Calculated properties

Ni2La3N3P2 (I4/mmm), (1 0 0) surface plane, 3.8 Å film / SevenNet-0 (machine-learned potential) / surface energy: 0.84 J/m^2
ordered GaAs0.6Sb0.4 (I-4m2), (1 0 0) surface plane, 6.2 Å film / hybrid DFT (HSE06) / surface energy: 0.62 J/m^2